PtCd2Ag2 (Cm)
functional: DFT (PBEsol)
calculated energy band gap: 0.00 eV

Ca2ScO3, (001) film, about 10 Å thick ({110} on the underlying cubic axes), with Sr for the outermost Ca
functional: vdW-DF-cx
calculated energy band gap: 0.00 eV

MgSc₂N (P6₃/mmc, hexagonal)
functional: hybrid DFT (HSE06)
calculated energy band gap: 0.00 eV

(112̄0) SrLaCu₂Sb₂ surface (P3̄m1, trigonal), 8.8 Å film
functional: hybrid DFT (HSE06)
calculated energy band gap: 0.00 eV

BaAlSnH, (112̄0)-oriented slab, about 11 Å thick (on the ordered crystal's own axes), with Cl for the outermost H
functional: DFT (r2SCAN)
calculated energy band gap: 0.63 eV

Hf₂TaS₄Se₂ (C2/m, monoclinic), 2D sheet, 4 layers
functional: DFT-LDA
calculated energy band gap: 0.00 eV

HfSi₂ (hafnium disilicide) (P6₂22, hexagonal)
functional: r2SCAN+D3(BJ)-ATM
calculated energy band gap: 0.00 eV
observed: HfSi2 (Cmcm): band gap = 0 eV (metallic, no gap)

InHBr (C2/m, monoclinic)
functional: sX-LDA
calculated energy band gap: 2.12 eV

Al3Ga3As2Sb4 (C222)
functional: HSE12s
calculated energy band gap: 0.00 eV

(101) FeIr₃Ga₂ surface (P4/mmm, tetragonal), 11.4 Å film
functional: hybrid DFT (HSE06)
calculated energy band gap: 0.00 eV

PdNiGe₂ (P2₁/m, monoclinic)
functional: hybrid DFT (HSE06)
calculated energy band gap: 0.00 eV

GdPtP, (112̄0)-oriented slab, about 10 Å thick, with La for the outermost Gd
functional: hybrid DFT (HSE06)
calculated energy band gap: 0.00 eV